First-principles data

an α-In2Se3-type monolayer of In2Se2Te (Se-In-Te-In-Se from the bottom), uniform polarization reversal at fixed lattice | r2SCAN (remark: not checked against measurements) | switching barrier: 21.99 meV per 5-atom cell
wurtzite CdSe, Au interstitial | r2SCAN+rVV10 with HSE06 band edges (remark: a lower state may be missing; a further charge may be stable) | highest stable charge: 1 e | lowest stable charge: 0.00 e
low-quartz SiO2(10-10) with 7.6 vicinal silanols per nm², reaction O-H* + AlMe3 → O-AlMe2* + CH4 (first ligand exchange), 1.31 nm² surface cell | r2SCAN+rVV10 (remark: not checked against measurements) | adsorption energy before reaction (negative if bound): -1.15 eV | reaction energy (from the separated reactants to the separated products): -2.81 eV | reaction energy (from the separated reactants to the adsorbed products, before desorption): -2.97 eV | desorption energy of the gaseous product: 0.16 eV
a regular C-C bond with added N near the interface of SiO2 on the polar faces of 4H-SiC (model 4), 1.1 Å into the 4H-SiC from interface 1, the Si face, (0001), of 4H-SiC against SiO2 | HSE06 (remark: one site in one model; the passivant doesn't stay bonded at the defect; the defect moves or rebonds away from this site; includes a wider rearrangement of the stack; this method missed its lab check) | transition level above valence band of 4H-SiC (+1/0): 1.54 eV | transition level above valence band of 4H-SiC (0/-1): 2.72 eV
Si(111), with one F on each top Si atom, after adsorbing 6.9 F per nm², reaction F(g) → F(surface), 1.15 nm² cell | RPBE//r2SCAN+rVV10 (remark: r2SCAN+rVV10 missed its lab check on metals; a rebuilt layer, which a real surface needn't reach) | mean reaction energy (from zero up to this coverage): -4.41 eV
reaction Rh(EtCp)(cod)* → Rh(cyclo[CCH2CH2CHCHCH2CH2CH])(EtCp)* + H* on Rh(211) precovered with 1.1 (EtCp) per nm², 1.78 nm² cell, cod: 1,5-cyclooctadiene | RPBE//rev-vdW-DF2 (remark: DFT didn't follow the whole path; it binds differently on the clean surface) | energy of the transition state less that on the clean surface, both relative to the gas: 1.14 eV
Zn on W's site in amorphous W36Si14N50, mean over sites | r2SCAN (remark: not checked against measurements; a learned potential made the glass; the glass settled further at some sites; only 2 sites gave a value; sites were chosen for an easy hop of the host's atom) | barrier to hop into a neighbouring W vacancy: 0.51 eV
rutile SnO2 (P4_2/mnm), Mg substituting for Sn, N↑ − N↓ equivalent to 2 μB at q = 0 and 1 μB at q = -1 | HISS (remark: such values missed their lab check) | vertical emission energy if radiative (electron capture at charge 0): 0.95 eV | vertical photoionization energy (electron release from charge -1): 3.81 eV | vertical emission energy if radiative (hole capture at charge -1): 0.24 eV | vertical photoionization energy (hole release from charge 0): 3.10 eV
hexagonal-phase La2O3(0001), bare, band of the symmetric C-H stretch of CH3 bonded to Si (3 modes per cell) at the reacting site after the step SiMe3(NMe2) → SiMe3* + NMe2*, cell area 1.2 nm² | PBEsol (remark: such values missed their lab check in r2SCAN+rVV10; the product may have lower forms) | harmonic wavenumber (intensity-weighted mean): 2898 cm-1
amorphous InGaZnO4, In atom (with a share of the trapped electrons; neighbours O at 2.16, 2.18, 2.43 and 2.59 Å; nearest metal Ga at 2.75 Å; 1.73 Å from the defect) at an O vacancy with one H 4.0 Å away (charge -1; as H on metal; the missing O was bonded to 1 In, 1 Ga and 1 Zn; the metals nearest to the vacant site are Ga at 1.4 Å, In at 1.7 Å, Zn at 2.2 Å, Zn at 3.3 Å and In at 3.5 Å) | r2SCAN (remark: such values missed their lab check, which had only other elements; a learned potential made the glass; metals trap two of the electrons, and in HSE06 such forms are almost never as stable as charge +1) | quadrupole coupling C_Q of ¹¹⁵In: -334 MHz | field-gradient asymmetry η: 0.72
Si–O bond cleavage in the low-k organosilicate cluster model Si(CH3)(OH)2–OSi(OH)3 by HF with HCl in aqueous solution, 3 extra explicit H2O, [preassociated etchant] = 1 M, associative alternative to the lowest-energy path found | PBE0-D3(BJ)/SMD//B3LYP-D4 (remark: this method missed its lab check) | Gibbs energy barrier at 25 °C (largest rise from the reactants or any minimum reached first): 54.7 kJ/mol
free-standing GaTe monolayer with an Al adatom | r2SCAN+rVV10 with spin–orbit coupling (remark: the same atoms are lower as another defect; such values missed their lab check) | transition level above valence band (+1/0): 1.20 eV | transition level below conduction band (+1/0): 0.51 eV | transition level relative to the vacuum level (+1/0): -4.21 eV
4H-SiC, B-Ga pair (B_Si–Ga_Si), lowest-energy structure taken separately for each charge | r2SCAN (remark: the pair may not be bound; not checked against measurements) | lowest principal value of the elastic dipole (positive if it expands the crystal) (charge -2, Fermi level at the valence band top): -5.7 eV | middle principal value of the elastic dipole (positive if it expands the crystal) (charge -2, Fermi level at the valence band top): -4.6 eV | highest principal value of the elastic dipole (positive if it expands the crystal) (charge -2, Fermi level at the valence band top): 3.4 eV
unpassivated monoclinic WO3(001) surface, reaction TiCl4 → TiCl3* + Cl* (dissociative adsorption), 1.08 nm² surface cell | transition-state theory on rev-vdW-DF2//r2SCAN+rVV10 (remark: r2SCAN+rVV10 missed its lab check on barriers) | log10 of the rate constant of crossing the barrier in s⁻¹ (from the adsorbed state, 400 °C): 9.5
As1 Ga1 (F-43m), B substituting for Ga at the As core of a 30° Shockley partial, Burgers vector 1/6⟨112⟩, line along ⟨110⟩, glide plane (111), core structure: glide set, with its core atoms paired along the line, one defect per 16.0 Å of line | r2SCAN (remark: this method missed its lab check in Si) | binding energy to the dislocation (positive if they attract, charge 0): 0.31 eV
solution-phase (water) hydrolytic cleavage of Si-H in cluster SiH(GeH3)2-H representing SiGe, under acid with H3O⁺, direct mechanism with no adduct intermediate, 3 additional explicit waters, etchant concentration 1 mol/L | PBE0-D3(BJ)/SMD//B3LYP-D4 (remark: this method missed its lab check; probably too high, as the hydronium must stay beside the bond) | Gibbs energy of the reactant complex relative to the separated reactants (25 °C): 29.2 kJ/mol | Gibbs energy of the transition state relative to the separated reactants (Si-O forms, Si-H breaks and 3 H transfers, 25 °C): 129.0 kJ/mol | Gibbs energy of the product complex relative to the separated reactants (25 °C): -4.4 kJ/mol
bare W(110) slab, C atom (bonded to 3 H and Si; one of 3 alike) of intact adsorbed SiMe3(OMe), coverage 0.88 × 10¹⁴ cm⁻² | RPBE ΔSCF on r2SCAN+rVV10 geometries (remark: not checked against measurements; the hole is probably overscreened in this small cell; a charge-transfer final state, so the main line may lie higher) | core-level C 1s binding-energy shift (relative to C bonded to 3 H and Si in gaseous SiMe3(OMe), after adding the adsorbate-free surface's work function): 0.16 eV
gaseous Cr(C2H4)(CO)4⁺, quartet, cation of: tetracarbonyl(ethylene)chromium | ωB97X-D3(BJ) (remark: a ground state's spin is unsure) | shortest Cr-C distance (center to ligand): 2.032 Å | longest Cr-C distance (center to ligand): 2.543 Å | smallest C-Cr-C angle: 89 degrees | largest C-Cr-C angle: 168 degrees | smallest C-Cr-C2H4 angle: 96 degrees | largest C-Cr-C2H4 angle: 102 degrees
Pt on Ta's site in amorphous Ta50C25N25, mean over sites | r2SCAN (remark: not checked against measurements; a learned potential made the glass; some hops end in hardly any well; sites were chosen for an easy hop of the host's atom) | barrier to hop into a neighbouring Ta vacancy: 0.58 eV
tin-doped InSb (F-43m) with a dopant concentration of 4.5×10²⁰ atoms/cm³ (3.12% of the indium replaced), neutral dopant repeated periodically, cell clamped at the dopant-free r2SCAN+rVV10 lattice, SO coupling ignored | TASK on r2SCAN geometries (remark: the same calculation in HSE06 missed its lab check; the sampled k-points may miss some valleys) | optical effective mass of the electrons: 0.179 m_e | unscreened plasma energy: 1.86 eV
Si1 V3 (Pm-3n), V randomly substituted for Si, mean over directions with stationary atoms, defect-to-lattice-site ratio 6.2:100, or 25% of the silicon positions | LDA + Kubo-Greenwood on PBEsol geometries (remark: may be somewhat high, as the method gives the perfect crystal a resistivity too) | residual resistivity: 70.9 μΩ cm | residual resistivity per defect concentration: 11 μΩ cm per % of sites
pristine (101) facet of anatase TiO2, reacted SiHCl3 (split into Cl2HSi (on O and Ti) and Cl (on Ti)), coverage 0.86 × 10¹⁴ cm⁻² | r2SCAN on r2SCAN+rVV10 geometries (remark: other products may be lower) | shift of the vacuum level by the adsorbate (relative to the adsorbate-free surface): 0.11 eV
amorphous Ga2O3, Ga atom (bonded to 4 O; 3.61 Å from the defect) at an O vacancy (charge 0; the missing O was bonded to 3 Ga; nearest metals Ga at 1.4 Å, Ga at 1.6 Å, Ga at 2.3 Å, Ga at 3.1 Å and Ga at 3.6 Å) | r2SCAN (remark: such values missed their lab check; a learned potential made the glass) | quadrupole coupling C_Q of ⁷¹Ga: 17.9 MHz | field-gradient asymmetry η: 0.76
a-Zr2Al2O7, one H2 molecule, in the limiting constriction of one cell, whose centre lies 1.78 Å from the nearest atom of the undistorted network, shortest contact 1.82 Å for H···O | PBE0-D3(BJ) on r2SCAN+rVV10 geometries (remark: not checked against measurements; a learned potential made the glass; for the intact gas, which may also react with the glass; the gas only turns or shifts at the saddle) | barrier to permeation (highest point of the easiest path through the glass, relative to the free gas): 2.14 eV | barrier to diffusion (highest point of the easiest path through the glass, relative to the lowest site): 2.18 eV
free-standing (100) slab of polar orthorhombic (Pca21) ZrO2 with 6 cation layers, polarization along c, NH3 adsorbed on both sides, 1 per side per 26 Å² surface cell | HSE06 on r2SCAN+rVV10 geometries (remark: not checked against measurements; the bare film is only metastable; sensitive to the arrangement of H) | change in ionisation energy from the bare film (from the bulk band edge, mean of both faces): -1.11 eV
adsorbate-free TiN(100), ordered monolayer of the sulfonic acid C18H38O3S (R-SO3H → RSO3* + ½ H2, R = octadecyl), coverage 4.48 molecules nm⁻², 2 per surface cell | BEEF-vdW on rev-vdW-DF2 geometries (remark: not checked against measurements) | reaction energy per molecule (from the uncoated surface and the gas, negative if favourable): -3.42 eV | work function of the uncoated surface: 3.14 eV
gas-phase dissociation Co(MeCp)(C4H6) → Co(C4H6) + MeCp, ligand: butadiene | B2GP-PLYP-D3(BJ)//ωB97X-D3(BJ) (remark: not checked against measurements; the double hybrid and the other functionals disagree; a ground state's spin is unsure) | bond dissociation energy at 0 K: 5.47 eV
ferroelectric o-phase (Pca21) Hf0.5Zr0.5O2 (001) layer between two grounded O-terminated IrO2 (100) contacts, 8 cation planes thick, ordered alloy, rutile IrO2 strained to fit the film, abrupt single-domain model, polarization counted from cubic fluorite, with 1/2 N added for each outermost cation at its top interface, polarized toward the top interface, planes counted from the interface that the polarization points away from | r2SCAN+rVV10 (remark: not checked against measurements) | out-of-plane polar cation-anion offset in cation plane 2: 0.21 Å | out-of-plane polar cation-anion offset in cation plane 3: 0.25 Å | out-of-plane polar cation-anion offset in cation plane 4: 0.25 Å | out-of-plane polar cation-anion offset in cation plane 5: 0.25 Å | out-of-plane polar cation-anion offset in cation plane 6: 0.26 Å | out-of-plane polar cation-anion offset in cation plane 7: 0.21 Å
wurtzite AlN, Be substituting for Al, charge 0, spin 1/2, about C3v symmetry, nucleus: Al with 4 N at 1.89 to 1.91 Å, 4.97 Å from the atom with the most spin, mean of 3 alike | HSE06 | quadrupole coupling eQVzz/h of ²⁷Al: 1.52 MHz | field-gradient asymmetry η: 0.15 | net spin on the atom (in its Voronoi cell): 0.002 electrons | net p spin on the atom (in its PAW sphere): 0.001 electrons | net d spin on the atom (in its PAW sphere): 0.001 electrons
Ni(CH2CHCH2)2* → Ni(CH2CHCH2)(CH2CCH2)* + H* on Ni-precovered, Si-terminated NiSi2(111) (15.6 Ni/nm²), surface cell area 1.15 nm² | RPBE//rev-vdW-DF2 (remark: it binds differently on the clean surface) | energy of the transition state less that on the clean surface, both relative to the gas: 0.45 eV
rutile GeO2 (P42/mnm) with Sb/(Sb+Ge) = 4.17% (1.5×10²¹ cm⁻³), neutral dopants on a regular lattice, r2SCAN cell of the dopant-free crystal, SOC off | LAK on r2SCAN geometries (remark: not checked against measurements) | number of free electrons per dopant: 1
Pt (Fm-3m), shear plane (110), shear direction [1-10], remaining stresses zero | RPBE (remark: sensitive to the electronic smearing; past the first instability in r2SCAN) | true shear stress (at 7% shear strain): 2.36 GPa | true shear stress (at 10.5% shear strain): 2.86 GPa | true shear stress (at 14% shear strain): 3.17 GPa | true shear stress (at 17.5% shear strain): 3.48 GPa | true shear stress (at 19.2% shear strain): 3.63 GPa | true shear stress (at 20.1% shear strain): 3.68 GPa